DFT results

Sn2PbMgTe4 (P2/m, no. 10)
functional: DFT-r2SCAN
lattice parameter a: 7.718 Å
unit-cell parameter b: 4.478 Å
c-axis lattice parameter: 7.771 Å
density: 6.419 g/cc
average distance from each atom to its closest neighbor: 3.114 Å
angle between the a and c axes of the conventional cell: 109.4 °

AlLaSe2 (P2_1/m, no. 11)
functional: DFT-r2SCAN
density: 5.479 g/cc
average distance from each atom to its closest neighbor: 2.679 Å
lattice parameter a: 6.022 Å
unit-cell parameter b: 4.164 Å
c-axis lattice parameter: 8.341 Å
angle between the a and c axes of the conventional cell: 110.2 °

AuK4RbSb2 (R-3m, no. 166)
functional: DFT-r2SCAN
minimum optical phonon frequency ω_min at the Γ point (imaginary modes negative): 37.80 cm^-1

InSiTe3 (P-31m, no. 162)
functional: r²SCAN+rVV10
minimum optical phonon frequency ω_min at the Γ point (imaginary modes negative): 37.74 cm^-1